gas-phase protolysis Ir(acac)3 + HI → Ir(acac)2I + Hacac, Hacac: acetylacetone (enol), acac: acetylacetonate / r²SCAN-D4//ωB97X-D3(BJ) (remark: the same calculation in ωB97M-V missed its lab check on transition metals' reaction enthalpies) / reaction enthalpy ΔHr (298 K): 62.2 kJ/mol
BN (space group F-43m, #216), Si_B-C_N complex, charge +1, spin 1/2, about C3v symmetry, nucleus: B with 4 N at 1.56 Å, 2.83 Å from the atom with the most spin, mean of 3 alike / DFT-HSE06 (remark: probably depends on the cell's size) / CQ(¹¹B): 0.04 MHz / Voronoi atomic spin population ρ: -0.003 electrons / s contribution to the site's PAW-sphere spin magnetisation: -0.001 electrons / p-orbital spin population in the atom's PAW sphere: -0.003 electrons
monoclinic HfO2 (space group P21/c), Tc on Hf's site, charge +1, spin 1, about C1 symmetry, nucleus: Hf with 7 O at 2.03 to 2.24 Å, 3.41 Å from the atom with the most spin / DFT-HSE06 / Voronoi atomic spin population ρ: 0.004 electrons / p-orbital spin population in the atom's PAW sphere: 0.001 electrons / atomic d spin population ρd (PAW sphere): 0.002 electrons
amorphous mixed oxide of indium, gallium and zinc in the atomic proportions 4:1:1, O atom (bonded to 4 In at 2.07 to 2.37 Å), quenched structure 7, no defects / DFT-r2SCAN (remark: such values missed their lab check; a learned potential made the glass) / ¹⁷O quadrupolar coupling constant C_Q: 3.02 MHz / quadrupolar asymmetry: 0.74